Simulation summary

| Crystal | Case | Method | Remark | Result |
|---|---|---|---|---|
| InGaZnO4 in a low-density amorphous state at 5.24 g/cm³ | O atom (bonded to 3 In and 1 Ga; 3.41 Å from the defect) at an O vacancy holding one H (charge -1; as H on metal; the missing O was bonded to 2 In and 1 Ga; nearest metals In at 1.6 Å, In at 2.0 Å, In at 2.9 Å, In at 3.5 Å and Ga at 3.5 Å) | LAK on r²SCAN geometries | such values missed their lab check; a learned potential made the glass; metals trap two of the electrons, and in HSE06 such forms are almost never as stable as charge +1 | nuclear quadrupole coupling constant C_Q of ¹⁷O -3.04 MHz |
| amorphous phase of In-Ga-Zn-O with 3:1:2 cation stoichiometry | O atom (bonded to 1 In, 1 Ga and 1 Zn at 1.83 to 2.08 Å), quenched sample no. 7, free of defects | r²SCAN with semicore states | such values missed their lab check; a learned potential made the glass | nuclear quadrupole coupling constant C_Q of ¹⁷O 5.06 MHz |
| amorphous phase of In-Ga-Zn-O with 4:1:1 cation stoichiometry | O atom (bonded to 3 In and 1 Ga; 3.79 Å from the defect) at interstitial H (charge +1; as a hydroxyl; nearest metals In at 2.7 Å, In at 2.7 Å, In at 2.8 Å, In at 3.0 Å and In at 3.1 Å) | HSE06 on r²SCAN geometries | such values missed their lab check; a learned potential made the glass; the structure isn't a minimum in HSE06; includes a lasting rearrangement of the glass | nuclear quadrupole coupling constant C_Q of ¹⁷O -2.33 MHz |
| amorphous phase of In-Ga-Zn-O with 2:1:1 cation stoichiometry | O atom (bonded to 2 In, 1 Ga and 1 Zn; 3.19 Å from the defect) at interstitial H (charge -1; as a hydroxyl; nearest metals Ga at 2.4 Å, Zn at 2.5 Å, In at 2.6 Å, Zn at 2.7 Å and Ga at 3.1 Å) | LAK on r²SCAN geometries | such values missed their lab check; a learned potential made the glass; metals trap two of the electrons, and in HSE06 such forms are almost never as stable as charge +1; includes a lasting rearrangement of the glass | nuclear quadrupole coupling constant C_Q of ¹⁷O 2.02 MHz |
| amorphous In-Ga-Zn oxide (In:Ga:Zn = 2:1:2) | O atom (of a hydroxyl; neighbours Ga at 2.00 Å (which has 5 O), In at 2.22 Å (6 O), In at 2.26 Å (5 O); H at 0.983 Å; 0.98 Å from the defect) at interstitial H (charge -1; as a hydroxyl; nearest metals Ga at 2.3 Å, In at 2.4 Å, Zn at 2.7 Å, In at 2.7 Å and Zn at 2.8 Å) | r2SCAN | such values missed their lab check; a learned potential made the glass; it may ionize in a larger cell; metals trap two of the electrons, and in HSE06 such forms are almost never as stable as charge +1 | nuclear quadrupole coupling constant C_Q of ¹⁷O -5.08 MHz; EFG asymmetry parameter η 0.23 |
| amorphous phase of In-Ga-Zn-O with 10:1:1 cation stoichiometry | O atom (bonded to 3 In at 2.08 to 2.19 Å), quenched sample no. 3, free of defects | HSE06 on r²SCAN geometries | such values missed their lab check; a learned potential made the glass | nuclear quadrupole coupling constant C_Q of ¹⁷O 6.10 MHz |
| amorphous oxide of In and Zn in the atomic ratio 1:1 | O atom (bonded to 1 In and 3 Zn; 2.77 Å from the defect) at interstitial H (charge -1; as H on metal; nearest metals Zn at 1.7 Å, Zn at 1.8 Å, In at 2.8 Å, Zn at 2.9 Å and Zn at 3.1 Å) | LAK on r²SCAN geometries | such values missed their lab check; a learned potential made the glass; usually not the lowest form at this charge | nuclear quadrupole coupling constant C_Q of ¹⁷O -2.13 MHz |
| amorphous phase of In-Ga-Zn-O with 1:1:2 cation stoichiometry | O atom (bonded to 1 In, 2 Ga and 1 Zn at 1.89 to 2.26 Å), quenched sample no. 2, free of defects | LAK on r²SCAN geometries | such values missed their lab check; a learned potential made the glass | nuclear quadrupole coupling constant C_Q of ¹⁷O 2.93 MHz |
| amorphous In-Ga-Zn oxide (In:Ga:Zn = 5:1:6) | O atom (bonded to 3 In and 1 Zn; 2.58 Å from the defect) at an O vacancy holding one H (charge +1; as H on metal; the missing O was bonded to 1 In, 1 Ga and 1 Zn; nearest metals Zn at 1.8 Å, Ga at 2.0 Å, In at 2.7 Å, Zn at 3.3 Å and Zn at 3.4 Å) | HSE06 on r²SCAN geometries | such values missed their lab check; a learned potential made the glass | nuclear quadrupole coupling constant C_Q of ¹⁷O -1.51 MHz |
| amorphous phase of In-Ga-Zn-O with 1:3:6 cation stoichiometry | O atom (bonded to 1 Ga and 3 Zn at 1.90 to 2.09 Å), quenched sample no. 4, free of defects | LAK on r²SCAN geometries | such values missed their lab check; a learned potential made the glass | nuclear quadrupole coupling constant C_Q of ¹⁷O -1.95 MHz |
| amorphous In2O3 | O atom (bonded to 3 In; to 4 In without the defect; 3.86 Å from the defect) at interstitial H (charge -1; as a hydroxyl; nearest metals In at 2.6 Å, In at 2.7 Å, In at 2.8 Å, In at 2.8 Å and In at 3.1 Å) | r2SCAN | such values missed their lab check; a learned potential made the glass; it may ionize in a larger cell; metals trap two of the electrons, and in HSE06 such forms are almost never as stable as charge +1; includes a lasting rearrangement of the glass | nuclear quadrupole coupling constant C_Q of ¹⁷O 4.96 MHz; EFG asymmetry parameter η 0.32 |
| amorphous phase of In-Ga-Zn-O with 1:1:4 cation stoichiometry | O atom (bonded to 1 In and 3 Zn at 1.96 to 2.41 Å), quenched sample no. 3, free of defects | r2SCAN | such values missed their lab check; a learned potential made the glass | nuclear quadrupole coupling constant C_Q of ¹⁷O -2.71 MHz; EFG asymmetry parameter η 0.73 |
| amorphous In-Ga oxide (In:Ga = 3:1) | O atom (bonded to 3 In and 1 Ga at 1.88 to 2.25 Å), defect-free, quenched sample 3 | HSE06 on r²SCAN geometries | such values missed their lab check; a learned potential made the glass | nuclear quadrupole coupling constant C_Q of ¹⁷O 1.41 MHz |
| Ga2O3 (amorphous) | O atom (bonded to 3 Ga at 1.85 to 1.93 Å), quenched sample no. 4, free of defects | LAK on r²SCAN geometries | such values missed their lab check; a learned potential made the glass | nuclear quadrupole coupling constant C_Q of ¹⁷O 4.08 MHz |
| amorphous In-Ga-Zn oxide (In:Ga:Zn = 2:3:1) | O atom (bonded to 1 In, 1 Ga and 1 Zn; 2.80 Å from the defect) at an O vacancy holding one H (charge +1; as H on metal; the missing O was bonded to 2 In, 1 Ga and 1 Zn; nearest metals Ga at 1.8 Å, In at 2.1 Å, Zn at 2.5 Å, In at 2.5 Å and In at 3.6 Å) | LAK on r²SCAN geometries | such values missed their lab check; a learned potential made the glass | nuclear quadrupole coupling constant C_Q of ¹⁷O 4.65 MHz |
| amorphous phase of In-Ga-Zn-O with 1:2:1 cation stoichiometry | O atom (bonded to 1 In and 2 Ga; 2.73 Å from the defect) at an O vacancy holding one H (charge +1; as H on metal; the missing O was bonded to 1 In and 2 Ga; nearest metals Ga at 1.8 Å, In at 1.9 Å, Ga at 2.2 Å, Ga at 3.6 Å and Ga at 3.7 Å) | HSE06 on r²SCAN geometries | such values missed their lab check; a learned potential made the glass; includes a lasting rearrangement of the glass | nuclear quadrupole coupling constant C_Q of ¹⁷O 5.14 MHz |